compound, space group, functional, result
AlSbF8, C2/c, r2SCAN, shear modulus 12 GPa; Young's modulus 33 GPa
Zn₂MgP₂, P-3m1, r2SCAN, volume 17.2 Å³/atom
PdMn₂, Cmmm, r2SCAN, volume 14.8 Å³/atom
Ga₃LuO₆, C2/c, r2SCAN, density 6.95 g/cm³; energy above competing phases 33 meV/atom; cohesive energy 5.51 eV/atom